Simulation summary

We ran DFT-PBEsol on Mn (space group Im-3m) and found that its magnetic moment is 0.64 Bohr magnetons per atom.

When ZrS2 (space group Fm-3m, cubic) is calculated with GFN1-xTB (tight binding), the volume is 20.4 Å³ per atom.

When a 2D sheet of MoSe2 is calculated with MACE-MPA-0 (machine-learned potential), the in-plane ⟨Y_2D⟩ is 99.13 N/m.

When SnSe2 (space group Ibam, orthorhombic) is calculated with r²SCAN+rVV10, the CBM effective mass is 0.49 m0. In experiments on SnSe2 (P-3m1), the electron mass is 0.4 m_e (single crystal, effective mass, n-type, uncertainty 0.2).

When Mo4AlC3 (space group P63/mmc) (+1.5% uniaxial strain along [11-20]) is calculated with PET-OMAD-S (machine-learned potential), the energy relative to the unstrained structure is 1.799 meV per atom and the uniaxial stress (tension positive) is 3.354 GPa.

When WMo3 (space group P2/m, monoclinic) is calculated with DFT-PBEsol, the unit-cell edge length a is 2.713 Å, the length of lattice vector b is 4.436 Å, the lattice constant c is 5.193 Å, the crystallographic density D_x is 12.73 g cm⁻³, the average nearest-neighbour interatomic distance is 2.711 Å and the conventional unit cell angle β is 100.0 °.

We ran rVV10 on WMo3O12 (space group Pm) (-1% uniaxial strain along [100]) and found that its unit-cell edge length a is 3.868 Å, its length of lattice vector b is 3.738 Å, its lattice constant c is 14.22 Å, its crystallographic density D_x is 5.362 g cm⁻³, its average nearest-neighbour interatomic distance is 1.785 Å and its d_min(O–first shell) is 1.688 Å.

We ran DFT-PBE on a 2D sheet of CdHgBr4 and found that its EA is 4.82 eV.